Within DFT-r2SCAN, an In atom (neighbours O at 2.05, 2.09, 2.10, 2.20 and 2.23 Å; nearest metal Ga at 3.07 Å; 3.52 Å from the defect) at interstitial H (charge 0; as H on metal; nearest metals Zn at 1.7 Å, Zn at 1.7 Å, Ga at 3.0 Å, Zn at 3.3 Å and In at 3.4 Å) in InGaZnO₄ (amorphous, low density, 5.53 g/cm³) (remark: a learned potential made the glass; the structure isn't a minimum in HSE06; this form is never the stable one in HSE06) is found to have a s-projected atomic spin population (PAW sphere) of -0.001 electrons, a n_p↑ − n_p↓ within the atomic PAW sphere of -0.001 electrons and a spin-up minus spin-down d occupation in the atom's PAW sphere of 0.000 electrons. Within DFT-r2SCAN, an O atom (neighbours Zn at 1.92 Å (which has 4 O), In at 2.06 Å (4 O), In at 2.16 Å (6 O), Zn at 2.22 Å (5 O); 2.39 Å from the defect) at interstitial H (charge 0; as H on metal; nearest metals Zn at 1.7 Å, In at 2.0 Å, Zn at 2.3 Å, In at 2.8 Å and In at 2.9 Å) in In-Zn-O in the amorphous phase (In:Zn at. ratio 1:2) (remark: a learned potential made the glass; the structure isn't a minimum in HSE06; this form is never the stable one in HSE06) is found to have a s-projected atomic spin population (PAW sphere) of 0.003 electrons and a n_p↑ − n_p↓ within the atomic PAW sphere of 0.101 electrons. Within HSE06 on r2SCAN geometries, a Ga atom (neighbours O at 1.85, 1.91, 1.92 and 2.03 Å; H at 1.87 Å; nearest metal Ga at 2.86 Å; 1.87 Å from the defect) at an O vacancy holding two H (charge +1; as H2; the missing O was bonded to 1 In and 2 Ga; nearest metals Ga at 2.1 Å, In at 2.5 Å, Ga at 2.6 Å, Ga at 2.9 Å and Ga at 3.4 Å) in amorphous oxide with a metal composition of In:Ga:Zn = 1:4:1 (remark: a learned potential made the glass; this form is never the stable one in HSE06) is found to have a s-projected atomic spin population (PAW sphere) of 0.031 electrons, a n_p↑ − n_p↓ within the atomic PAW sphere of 0.057 electrons and a spin-up minus spin-down d occupation in the atom's PAW sphere of 0.018 electrons. Within DFT-r2SCAN, an In atom (neighbours O at 2.03, 2.07, 2.09 and 2.13 Å; nearest metal Ga at 3.00 Å; 2.09 Å from the defect) at an O vacancy (charge +1; the missing O was bonded to 2 In and 2 Ga; nearest metals Ga at 1.8 Å, In at 2.1 Å, In at 2.2 Å, Ga at 2.5 Å and Ga at 3.8 Å) in In-Ga-O in the amorphous phase (In:Ga at. ratio 1:2) (remark: a learned potential made the glass; this form is never the stable one in HSE06) is found to have a s-projected atomic spin population (PAW sphere) of 0.010 electrons, a n_p↑ − n_p↓ within the atomic PAW sphere of 0.010 electrons and a spin-up minus spin-down d occupation in the atom's PAW sphere of 0.009 electrons. A Ga atom (neighbours O at 1.82, 1.83, 1.88 and 1.91 Å; H at 2.19 Å; nearest metal Ga at 3.06 Å; 2.19 Å from the defect) at interstitial H (charge 0; as H on metal; nearest metals Zn at 1.8 Å, Ga at 2.2 Å, In at 2.5 Å, Ga at 3.2 Å and Ga at 3.4 Å) in amorphous oxide with a metal composition of In:Ga:Zn = 2:3:1 was studied in HSE06 on r2SCAN geometries (remark: a learned potential made the glass; the structure isn't a minimum in HSE06; this form is never the stable one in HSE06), where its s-projected atomic spin population (PAW sphere) equals -0.004 electrons, its n_p↑ − n_p↓ within the atomic PAW sphere equals -0.001 electrons and its spin-up minus spin-down d occupation in the atom's PAW sphere equals 0.007 electrons. A Zn atom (neighbours O at 1.92, 1.94 and 2.00 Å; nearest metal Ga at 2.86 Å; 3.33 Å from the defect) at an O vacancy holding one H (charge 0; as H on metal; the missing O was bonded to 1 In and 3 Zn; nearest metals Zn at 1.9 Å, Zn at 2.2 Å, In at 2.2 Å, Zn at 2.4 Å and Zn at 3.2 Å) in amorphous In-Ga-Zn oxide (In:Ga:Zn = 2:1:3) was studied in DFT-r2SCAN (remark: a learned potential made the glass; it may ionize in a larger cell; this form is never the stable one in HSE06), where its s-projected atomic spin population (PAW sphere) equals 0.018 electrons, its n_p↑ − n_p↓ within the atomic PAW sphere equals 0.028 electrons and its spin-up minus spin-down d occupation in the atom's PAW sphere equals 0.019 electrons. An O atom (neighbours Ga at 1.82 Å (which has 5 O), Zn at 2.00 Å (5 O), In at 2.14 Å (6 O); 8.02 Å from the defect) with the most spin in its sphere at interstitial H (charge 0; as H on metal; nearest metals Ga at 1.8 Å, In at 2.0 Å, Zn at 2.4 Å, In at 2.5 Å and Ga at 2.8 Å) in amorphous oxide with a metal composition of In:Ga:Zn = 3:2:1 was studied in HSE06 on r2SCAN geometries (remark: a learned potential made the glass; the structure isn't a minimum in HSE06; this form is never the stable one in HSE06), where its s-projected atomic spin population (PAW sphere) equals 0.003 electrons and its n_p↑ − n_p↓ within the atomic PAW sphere equals 0.128 electrons. Within HSE06 on r2SCAN geometries, an In atom (neighbours O at 2.10, 2.10, 2.11, 2.17 and 2.32 Å; nearest metal Zn at 3.08 Å; 5.3 Å from the defect) at an O vacancy (charge +1; the missing O was bonded to 3 In; nearest metals In at 2.1 Å, In at 2.2 Å, In at 2.6 Å, In at 3.3 Å and Zn at 3.5 Å) in amorphous In-Ga-Zn oxide (In:Ga:Zn = 2:1:2) (remark: a learned potential made the glass; this form is never the stable one in HSE06) is found to have a s-projected atomic spin population (PAW sphere) of 0.002 electrons, a n_p↑ − n_p↓ within the atomic PAW sphere of 0.000 electrons and a spin-up minus spin-down d occupation in the atom's PAW sphere of 0.000 electrons. Within DFT-r2SCAN, an O atom (neighbours Zn at 1.95 Å (which has 4 O), In at 2.14 Å (5 O), In at 2.14 Å (4 O); 2.79 Å from the defect) at an O vacancy holding one H (charge 0; as H on metal; the missing O was bonded to 3 In and 1 Zn; nearest metals Zn at 1.9 Å, In at 2.5 Å, Zn at 2.6 Å, In at 2.6 Å and In at 2.8 Å) in amorphous oxide with a metal composition of In:Ga:Zn = 5:1:6 (remark: a learned potential made the glass; the structure isn't a minimum in HSE06; it may ionize in a larger cell; this form is never the stable one in HSE06) is found to have a s-projected atomic spin population (PAW sphere) of 0.005 electrons and a n_p↑ − n_p↓ within the atomic PAW sphere of 0.063 electrons. An O atom (neighbours Ga at 1.83 Å (which has 3 O), Ga at 1.87 Å (4 O), Zn at 2.02 Å (4 O); 3.07 Å from the defect) at an O vacancy (charge +1; the missing O was bonded to 3 Ga; nearest metals Ga at 1.7 Å, Ga at 1.9 Å, Ga at 2.6 Å, Ga at 3.4 Å and Zn at 3.4 Å) in amorphous oxide with a metal composition of In:Ga:Zn = 1:2:1 was studied in DFT-r2SCAN (remark: a learned potential made the glass; this form is never the stable one in HSE06), where its s-projected atomic spin population (PAW sphere) equals 0.004 electrons and its n_p↑ − n_p↓ within the atomic PAW sphere equals 0.072 electrons. Within LAK on r2SCAN geometries, an O atom (neighbours Ga at 1.84 Å (which has 4 O), Ga at 1.86 Å (4 O), In at 2.13 Å (5 O); 5.37 Å from the defect) at an O vacancy holding one H (charge 0; as H on metal; the missing O was bonded to 3 Ga; nearest metals Ga at 1.7 Å, Ga at 1.8 Å, Ga at 2.2 Å, Ga at 3.4 Å and Ga at 3.5 Å) in amorphous In-Ga oxide (In:Ga = 1:5) (remark: a learned potential made the glass; it may ionize in a larger cell; this form is never the stable one in HSE06) is found to have a s-projected atomic spin population (PAW sphere) of 0.013 electrons and a n_p↑ − n_p↓ within the atomic PAW sphere of 0.049 electrons. An O atom (neighbours Ga at 1.82 Å (which has 4 O), Ga at 1.90 Å (4 O), Ga at 1.92 Å (5 O); 2.94 Å from the defect) at an O vacancy (charge +1; the missing O was bonded to 3 Ga; nearest metals Ga at 1.7 Å, Ga at 1.7 Å, Ga at 1.8 Å, Ga at 3.7 Å and Ga at 3.7 Å) in amorphous form of Ga₂O₃ was studied in LAK on r2SCAN geometries (remark: a learned potential made the glass; this form is never the stable one in HSE06), where its s-projected atomic spin population (PAW sphere) equals 0.008 electrons and its n_p↑ − n_p↓ within the atomic PAW sphere equals 0.071 electrons. Within DFT-r2SCAN, an O atom (neighbours Ga at 1.81 Å (which has 4 O), Zn at 1.86 Å (2 O), Zn at 1.96 Å (4 O); 5.73 Å from the defect) at an O vacancy holding one H (charge 0; as H on metal; the missing O was bonded to 1 Ga and 2 Zn; nearest metals Ga at 1.8 Å, Zn at 1.9 Å, Zn at 2.1 Å, Zn at 3.0 Å and Ga at 3.4 Å) in Ga-Zn-O in the amorphous phase (Ga:Zn at. ratio 1:2) (remark: a learned potential made the glass; this form is never the stable one in HSE06) is found to have a s-projected atomic spin population (PAW sphere) of 0.005 electrons and a n_p↑ − n_p↓ within the atomic PAW sphere of 0.048 electrons. A Zn atom (neighbours O at 1.89, 1.90 and 2.00 Å; nearest metal Zn at 2.65 Å; 1.94 Å from the defect) at an O vacancy (charge +1; the missing O was bonded to 4 Zn; nearest metals Zn at 1.8 Å, Zn at 1.9 Å, Zn at 2.0 Å, Zn at 2.4 Å and Zn at 3.1 Å) in Ga-Zn-O in the amorphous phase (Ga:Zn at. ratio 1:5) was studied in HSE06 on r2SCAN geometries (remark: a learned potential made the glass; this form is never the stable one in HSE06), where its s-projected atomic spin population (PAW sphere) equals 0.047 electrons, its n_p↑ − n_p↓ within the atomic PAW sphere equals 0.059 electrons and its spin-up minus spin-down d occupation in the atom's PAW sphere equals 0.014 electrons. Within HSE06 on r2SCAN geometries, an O atom (neighbours In at 2.12 Å (which has 5 O), In at 2.22 Å (5 O), In at 2.24 Å (5 O), In at 2.50 Å (6 O); 3.56 Å from the defect) at an O vacancy holding one H (charge 0; as H on metal; the missing O was bonded to 3 In; nearest metals In at 2.1 Å, In at 2.5 Å, In at 2.5 Å, In at 3.3 Å and In at 3.6 Å) in amorphous form of In₂O₃ (remark: a learned potential made the glass; it may ionize in a larger cell; this form is never the stable one in HSE06) is found to have a s-projected atomic spin population (PAW sphere) of 0.005 electrons and a n_p↑ − n_p↓ within the atomic PAW sphere of 0.044 electrons. Within LAK on r2SCAN geometries, a Ga atom (neighbours O at 1.82, 1.84, 1.87 and 1.93 Å; nearest metal Zn at 2.98 Å; 4.17 Å from the defect) at an O vacancy (charge +1; the missing O was bonded to 1 In, 1 Ga and 1 Zn; nearest metals Ga at 1.7 Å, In at 2.1 Å, Zn at 2.4 Å, In at 3.5 Å and In at 3.5 Å) in amorphous oxide with a metal composition of In:Ga:Zn = 1:1:4 (remark: a learned potential made the glass; it may ionize in a larger cell; this form is never the stable one in HSE06) is found to have a s-projected atomic spin population (PAW sphere) of 0.003 electrons, a n_p↑ − n_p↓ within the atomic PAW sphere of 0.003 electrons and a spin-up minus spin-down d occupation in the atom's PAW sphere of 0.001 electrons.